DFT results

Crystal & Space group & Case & Functional & Remark & Result \\
\hline
niobium monohydride & I4/mmm & - & rSCAN & - & density of states within about 0.2 eV of the Fermi level 0.418 states/eV per atom; mean Fermi velocity 5.573 10⁵ m/s \\
MoSi4W & C2/m & under biaxial strain of +2.25% in the (001) plane, other dimensions fixed & PBE & - & density of states within about 0.2 eV of the Fermi level 0.114 states/eV per atom; energy relative to the unstrained cell 21.87 meV/atom; mean in-plane stress, positive in tension 10.87 GPa \\
titanium disulfide & P-3m1 & - & PBE+D3(BJ) & - & density of states within about 0.2 eV of the Fermi level 0.178 states/eV per atom; mean Fermi velocity 3.330 10⁵ m/s \\
Si2TaZr & P4/mmm & - & r²SCAN+rVV10 & - & density of states within about 0.2 eV of the Fermi level 0.483 states/eV per atom; mean Fermi velocity 5.008 10⁵ m/s \\
MnSnTi2 & Fm-3m & - & TPSS & doubtful & density of states within about 0.2 eV of the Fermi level 1.262 states/eV per atom; mean Fermi velocity 1.723 10⁵ m/s \\
GeNiPtSi & Pmn2_1 & - & LDA & - & density of states within about 0.2 eV of the Fermi level 0.266 states/eV per atom \\
CCrN2Ta2 & Imm2 & - & PBEsol & - & density of states within about 0.2 eV of the Fermi level 0.397 states/eV per atom; spin polarisation near the Fermi level -0.06 %; largest spin moment on one atom 1.533 μB \\
CrMnO4 & Cmmm & external pressure of 5 GPa & LDA & - & density of states within about 0.2 eV of the Fermi level 0.456 states/eV per atom; spin polarisation near the Fermi level -52.59 %; largest spin moment on one atom 2.177 μB \\
AsIn2N & P3m1 & -0.5% isotropic strain within the (0001) plane & PBE & - & density of states within about 0.2 eV of the Fermi level 0.206 states/eV per atom; energy relative to the unstrained cell 0.505 meV/atom; mean in-plane stress, positive in tension -0.607 GPa \\
Hf2YZr & P-6m2 & external pressure of 1.5 GPa & PBE & - & density of states within about 0.2 eV of the Fermi level 0.896 states/eV per atom; mean Fermi velocity 2.714 10⁵ m/s \\
antimony & Im-3m & - & PBE & - & density of states within about 0.2 eV of the Fermi level 0.635 states/eV per atom \\
CoFe2Ni & I-4m2 & -1.2% uniaxial deformation along [110] & PBEsol & - & density of states within about 0.2 eV of the Fermi level 0.880 states/eV per atom; mean Fermi velocity 2.887 10⁵ m/s; spin polarisation near the Fermi level -43.30 %; largest spin moment on one atom 2.516 μB; energy relative to the unstrained cell 1.462 meV/atom; uniaxial stress, positive in tension -3.449 GPa \\